Calculated properties

At the r2SCAN on r2SCAN+rVV10 geometries level, HfS2 (P-3m1) with V on 2.08% of the Hf sites (3.1×10²⁰ cm⁻³) (bulk layered crystal, periodic array of neutral dopants, at the undoped r2SCAN+rVV10 lattice, no spin-orbit coupling) (remark: not checked against measurements; other states lie between the host-like edges) shows a theoretical HOMO–LUMO gap of the doped supercell over the sampled k-points of 0.540 eV. At the r2SCAN+rVV10 level, the reaction NH2* + MeOH → OMe* + NH3 (surface group's replacement) on amorphous Si2N2O with 1.7 NH2, 3.4 OH and 3.4 NH per nm² (1.18 nm² supercell) (remark: not checked against measurements; its edge-sharing tetrahedra may be unusually reactive; one patch of a glass that a learned potential made) shows a transition-state energy relative to the separated reactants of 0.32 eV and an Ea,rev from an intermediate of 1.29 eV. At the r2SCAN+rVV10 level, the etch step (*Si)SiBr3 + Br(g) → *Si• + SiBr4(g) (Br• breaking the last Si-Si back bond; once the site has reacted with 2 HBr) on Si(100)-(2×1), with one H on each dimer atom (1.18 nm² cell) (remark: this method missed its lab check on barriers; a barrierless path may exist; semilocal DFT tends to lower or remove radicals' barriers; the path was followed in a higher electronic state; without the halogen atom's spin-orbit coupling) shows a transition-state energy relative to the separated reactants of 0.21 eV. According to LC-ωPBE-D3(BJ)/SMD//B3LYP-D4, the aqueous cleavage of the Hf-O bond of Hf(OH)3-OHf(OH)3 (a cluster model of HfO2) by water (no further explicit waters, etchant at 1 mol/L, hydrolysis) (remark: this method missed its lab check; the metal has fewer neighbors than in many solids, so may react far more easily than its film; the metal may hold too few waters; ωB97M-V's barriers on metals are below measured ones; forms with a further bridge, which can be much lower, were left out) has an activation free energy at 25 °C (largest rise from the reactants or any earlier minimum) of 50.8 kJ/mol and a common logarithm of the transition-state theory (TST) rate per bond per second in pure water at 25 °C of 3.9.